PET-OMat-S (machine-learned potential) run on molybdenum vanadium selenide MoVSe₄ (Pmma, #51), neutral selenium monovacancy (v(Se)) (next to 1 Mo and 2 V), 24-atom simulation cell, with respect to the elemental phases (remark: doubtful: it includes the strain energy of another functional's geometry) finished: formation enthalpy = 2.43 eV
rVV10 run on HfZrS2Se2 (Cm), sheet, 2 layers finished: directional harmonic mean hole mass ⟨1/mh*⟩⁻¹ = 0.222 mₑ
PET-MAD-S 1.6 (machine-learned potential) run on Sr-Ca-Mg compound SrCa₄Mg (P4/mmm, #123) finished: Voigt–Reuss–Hill shear modulus = 10.98 GPa, modulus of elasticity (Hill average) = 27.15 GPa, C11 = 31.29 GPa, C12 = 4.79 GPa, C13 = 14.74 GPa, C33 = 23.72 GPa
vdW-DF3-opt1 run on Ti-Nb-Mo-Pb compound Ti₄Nb₄Mo₇Pb (Imma, #74), well-separated dopants (remark: doubtful: it includes the strain energy of another functional's geometry) finished: pair interaction energy E_int (negative values indicate attraction) = 0.438 eV
DFT (PBEsol) run on triclinic ruthenium tetraphosphide finished: computed E_gap = 1.04 eV [expt.: band gap 0.64 eV (h, triclinic, powder, 400 to 550 K, thermal gap, twice the resistivity activation energy, resistivity vs temperature)]
vdW-DF-cx run on Al₂S₂Te (C2/m, #12) (remark: doubtful: it includes the strain energy of another functional's geometry) finished: E_f = -0.87 eV per atom
DFT (PBEsol) run on Cu₂CdSnSe₂Te₂ (Fmm2, #42), copper-site zinc (Zn(Cu)), 1-in-8 replacement finished: substitution energy E_sub = -0.28 eV
r²SCAN+SOC run on Mg-Nb-Bi compound Mg₁₄NbBi (P-6m2, #187), neutral magnesium monovacancy (V(Mg)) (next to 1 Bi, 10 Mg and 1 Nb), 48-atom simulation cell, with respect to the elemental phases (remark: doubtful: it includes the strain energy of another functional's geometry) finished: formation enthalpy = 0.95 eV